{"formula": "spinel CdCr2S4", "sg": "Fd-3m", "case": "no spin", "xc": "DFT-LDA", "E − E(FM start) [meV per Cr atom]": 789.9}
{"formula": "rhombohedral ScCrO3", "sg": "R3c", "case": "spins alternating (10-10) planes", "xc": "PBE+U", "remark": "doubtful: it includes the strain energy of another functional's geometry", "E − E(FM start) [meV per Cr atom]": 18.91}
{"formula": "rhombohedral KCrS2", "sg": "R-3m", "case": "spins alternating (0001) planes", "xc": "WC", "remark": "doubtful: it includes the strain energy of another functional's geometry", "E − E(FM start) [meV per Cr atom]": -0.13}
{"formula": "monoclinic HfTa3Cr2C6", "sg": "C2", "case": "spins alternating (001) planes", "xc": "r2SCAN meta-GGA", "remark": "doubtful: it includes the strain energy of another functional's geometry", "E − E(FM start) [meV per Cr atom]": 55.12}
{"formula": "YCrO3", "sg": "Pnma", "case": "spins alternating (110) planes", "xc": "AM05", "remark": "doubtful: it includes the strain energy of another functional's geometry", "E − E(FM start) [meV per Cr atom]": -45.96}
{"formula": "orthorhombic LiCr3O8", "sg": "Pnnm", "case": "no spin", "xc": "DFT (PBEsol)", "E − E(FM start) [meV per Cr atom]": 241.1}
{"formula": "AgCrS2", "sg": "R3m", "case": "no spin", "xc": "DFT (PBEsol)", "E − E(FM start) [meV per Cr atom]": 544.4}
{"formula": "tetragonal CrTaO4", "sg": "I41md", "case": "no spin", "xc": "DFT (PBE)", "remark": "doubtful: it includes the strain energy of another functional's geometry", "E − E(FM start) [meV per Cr atom]": 1546}